DFT results

| formula | space group | expt. | functional | result |
|---|---|---|---|---|
| ordered CaTa₀.₅Nb₀.₅N₂ | R3̄m | - | r²SCAN+rVV10 | plasma energy (minimum over polarisation directions) 3.31 eV; total solar absorptance of a smooth, flat surface 52 %; plasmonic quality factor −ε1/ε2 at 633 nm 0.00; 633 nm reflectivity 17 % |
| PrThB₄C₄ | P4/m | - | DFT (r2SCAN) | volume per atom 11.2 Å³/atom |
| LiCd₂BrCl₄ | P3m1 | - | TASK | calculated energy difference ΔEg between the smallest direct and fundamental band gaps in TASK 0.06 eV |
| LaCd₂I₇ | C2/m | - | a calculation of effective masses (r²SCAN on HSE06+D3's structure, without spin-orbit coupling) | splitting between the spin-up and spin-down valence band maxima 0.00 eV |
| BeF₂ | P4₁2₁2 | - | r²SCAN+rVV10 | calculated bandgap 9.34 eV |
| Ac₂GeTe₇ | Cmm2 | - | vdW-DF3-opt2 | formation enthalpy -0.86 eV atom⁻¹ |
| FeSi-type RhSi | - | formation enthalpy = -122.17 kJ/mol | DFT (PBEsol) | formation enthalpy -0.89 eV atom⁻¹ |
| TlAgTiTe₃ | P2₁/m | - | DFT (r2SCAN) | ion-clamped dielectric constant (r²SCAN) 19.37 |
| PtGeP | P213 | - | DFT (r2SCAN) | volumetric mass density 9.67 g/cc; energy above the convex hull of competing phases 123 meV per atom; E_coh 4.76 eV atom⁻¹; DOS at EF 0.65 per eV per atom |
| Ba₂Cu₂ThS₅ | C2/m | - | DFT (r2SCAN) | mean κ_lat at 300 K with no phonon–isotope scattering (r2SCAN phonon BTE) 1.89 W m-1 K-1; four-phonon contribution to the total scattering rate of heat-carrying phonons at 300 K (BTE, r2SCAN) 12 % |
| Zr2ReTc3 | R-3m | - | DFT (r2SCAN) | volumetric mass density 10.72 g/cc; energy above the convex hull of competing phases 27 meV per atom; E_coh 6.63 eV atom⁻¹; DOS at EF 1.17 per eV per atom |
| MgZr₃N₄ | Pm3̄m | - | DFT (r2SCAN) | formation enthalpy -1.81 eV atom⁻¹ |